Computed values

At the r²SCAN level, Ca2SnO2Se2 (space group C2/m) shows a mean electron mass of 1.20 electron masses.

At the r2SCAN+rVV10 level, NbOICl2 (space group C2) shows a mean electron mass of 6.10 electron masses.

At the r2SCAN+rVV10 level, FrK4Cl5 (space group Immm) shows a mean electron mass of 0.44 electron masses.

According to r2SCAN+U+rVV10, SrMn2Cl6 (space group P-31m) has a mean electron mass of 4.60 electron masses.

According to r2SCAN+U+rVV10, Co(OH)2 (space group C2/m) has a mean electron mass of 0.44 electron masses.

At the r²SCAN level, ZnBeSe2 (space group P3m1) shows a mean electron mass of 0.20 electron masses.

According to r²SCAN, KCu(CO3)2 (space group R-3) has a mean electron mass of 15.00 electron masses.

According to r2SCAN+rVV10, Ag14Mg2Te9 (space group P-1) has a mean electron mass of 0.06 electron masses.

At the r²SCAN level, strontium sulphate (space group P6_422) shows a mean electron mass of 0.63 electron masses.

According to r²SCAN, Ba5B4O10F2 (space group C2/c) has a mean electron mass of 1.10 electron masses.

At the r²SCAN level, La2SiO4Se (space group Pbcm) shows a mean electron mass of 6.70 electron masses.

At the r²SCAN level, Na2PbRhF8 (space group P2/m) shows a mean electron mass of 28.00 electron masses.

At the r²SCAN level, NaLiAs2S4 (space group P1) shows a mean electron mass of 0.50 electron masses.

According to r2SCAN+U, Ni2HfSnO6 (space group R3) has a mean electron mass of 0.41 electron masses.

At the r²SCAN level, Ti2ON2 (space group P1) shows a mean electron mass of 0.99 electron masses.

According to r2SCAN+U+rVV10, PbCrSn2Cl8 (space group P-1) has a mean electron mass of 10.00 electron masses.

At the r²SCAN level, ZrNbO4F (space group P2221) shows a mean electron mass of 1.80 electron masses.

According to r2SCAN+rVV10, C10H21NO3 (space group P21) has a mean electron mass of 2.10 electron masses.

According to r2SCAN+U, NaLi2UCl6 (space group R3) has a mean electron mass of 50.00 electron masses.

At the r²SCAN level, NaYRuH6 (space group F-43m) shows a mean electron mass of 0.68 electron masses.

At the r2SCAN+U level, Fe(SO4)2 (space group R3) shows a mean electron mass of 15.00 electron masses.

At the r2SCAN+rVV10 level, HgNp2Br8 (space group C2/m) shows a mean electron mass of 8.90 electron masses.

At the r2SCAN+rVV10 level, Sr4P2Te (space group Fd-3m) shows a mean electron mass of 0.50 electron masses.

At the r²SCAN level, PbPuO4 (space group Pbcm) shows a mean electron mass of 6.40 electron masses.